1. amorphous InGaZnO4 of low density (4.75 g/cm³), Ga atom (bonded to 4 O at 1.83 to 1.86 Å), defect-free, quenched sample 3: r2SCAN with semicore states (remark: such values missed their lab check; a learned potential made the glass) quadrupole interaction constant C_Q of the ⁷¹Ga nucleus 17.2 MHz